Simulation summary

According to LDA, a freestanding sheet of TiBr2 (titanium(II) bromide) has a hole effective mass (harmonic mean over directions) of 1.519 m_e.
According to PET-OMat-S (machine-learned potential), intermetallic Ru7Ni [No. 123] (remark: without LO-TO splitting) has a highest-frequency Γ mode without LO–TO splitting of 236 cm-1.
At the HSE03 level, wurtzite magnesium telluride shows a calculated bandgap of 3.08 eV. Measurements on it find a band gap of 3.49 eV (β, wurtzite, direct).
According to PET-OMat-S (machine-learned potential), CaMgF4 (calcium magnesium fluoride) [No. 123] (-2% biaxial strain in the (100) plane) has a ΔE vs. the undeformed cell of 4.718 meV per atom and a mean biaxial stress (tension positive) of -3.202 GPa.
According to GGA-PBE, W2NbCN2 [No. 8] (Cm order with 44% unlike pairs) has a cell volume per atom of 11.3 Å^3/atom.
According to SevenNet-l3i5 (machine-learned potential), Ba-122 (barium iron arsenide) has an enthalpy of formation of -0.59 eV/atom.
At the GGA-PBEsol level, TiSiO4 (titanium orthosilicate) [No. 5] (-1% biaxial strain in the (010) plane) shows a cell volume per atom of 14.6 Å^3/atom.
At the GGA-PBE level, a freestanding sheet of HfSTe (+2.25% biaxial strain in its plane) shows a calculated bandgap of 0.39 eV.
According to MACE-MPA-0 (machine-learned potential), Mg2CdZnS4 (magnesium cadmium zinc sulfide) [No. 8] has an isotropic shear modulus μ (Hill approximation) of 20.02 GPa and a Young's modulus E in the Hill approximation of 53.74 GPa.
According to r2SCAN+SOC, a freestanding sheet of GaS (gallium monosulfide) (+2.4% biaxial strain in its plane) has an electron affinity (EA) of 3.99 eV.
According to GGA-PBE, Rh [Fm-3m] (at 2.5 GPa) has a calculated bandgap of 0.00 eV. When Rh (Fm-3m) at ambient pressure is measured, the band gap is 0 eV (a metal, no gap).
At the HSE level, VFeP2S6 [No. 5] (-1% biaxial strain in the (001) plane) shows a calculated bandgap of 2.32 eV.
According to GGA-PBEsol, LaCaAlTiO6 [No. 216] has a bulk modulus B of 198 GPa.
At the GGA-PBEsol level, Ba2ZrTiO6 [P4/mmm] (at 8 GPa) shows a calculated minimum direct energy gap of 2.054 eV.
According to GGA-PBEsol, TiGeSi [F222] (-1% biaxial strain in the (001) plane) has a calculated bandgap of 0.00 eV.
At the revTPSS level, PbSnSTe [C2/m] (+0.5% uniaxial strain along [010]) (remark: doubtful: the gap is so narrow that the bands may be crossed or inverted) shows a calculated minimum direct energy gap of 0.144 eV.